{"formula": "Mo₃S₉SeW₂", "sg": "Cm, #8", "case": "ultrathin sheet, 2-layer-thick film", "xc": "r²SCAN+D3(BJ)", "remark": "doubtful", "CBM depth below vacuum [eV]": 4.10}
{"formula": "AsCdInS(11-20) slab", "sg": "R3m, #160", "case": "slab thickness = 8.5 Å", "xc": "DFT-LDA", "CBM depth below vacuum [eV]": 4.45}
{"formula": "N₆ScY₂Zr₃(010) slab", "sg": "C2/m, #12", "case": "slab thickness = 4.9 Å", "xc": "r2SCAN meta-GGA", "mean nearest-neighbour (NN) spacing [Å]": 2.230, "slab thickness d between the centres of the outermost atoms [Å]": 3.349, "minimum atomic pair distance r_min [Å]": 2.192}
{"formula": "BiInSe₃(001) slab", "sg": "Pnma, #62", "case": "slab thickness = 13.5 Å", "xc": "HSE03+SOC", "ionization potential (IP) [eV]": 5.86}
{"formula": "Mg₂PbS₄Sn", "sg": "P2/m, #10", "case": "neutral tin interstitial, cell size N_atoms = 32", "xc": "HSE06 hybrid DFT", "displacement d_max of the most displaced host atom [Å]": 2.112}
{"formula": "Ga₃YZn(100) slab", "sg": "I4mm, #107", "case": "slab thickness = 10.4 Å", "xc": "DFT (PBEsol)", "work function Φ [eV]": 4.15}
{"formula": "Cd₂Mg₂S₃Te(11-20) slab", "sg": "R3m, #160", "case": "slab thickness = 6.3 Å", "xc": "HSE06 hybrid DFT", "surface formation energy [J/m^2]": 0.41}
{"formula": "CuRu₄Ti₅(101) slab", "sg": "P4/m, #83", "case": "slab thickness = 11.1 Å", "xc": "HSE06 hybrid DFT", "remark": "doubtful: it includes the strain energy of another functional's geometry", "surface formation energy [J/m^2]": 2.84}